## Fe₃PaO₈ (Cmmm)
r²SCAN+U results
E_f: -2.06 eV/atom

## AuAsS (Pca21)
r²SCAN+D4 results
E_f: -0.12 eV/atom

## Sn2Se3 (P-3m1)
r²SCAN+rVV10 results
E_f: -0.43 eV/atom

## Ge₅Te₆ (R3̄m)
r²SCAN+rVV10 results
E_f: -0.04 eV/atom

## TlSe-type InGaTe₂
r²SCAN+rVV10 results
E_f: -0.35 eV/atom

## Y₄Te₇ (C2/m)
r²SCAN+rVV10 results
E_f: -1.49 eV/atom

## AgAlSiSe4 (I-4)
r²SCAN+rVV10 results
E_f: -0.62 eV/atom

## Ir₂HfSi (Cmcm)
r²SCAN results
E_f: -1.00 eV/atom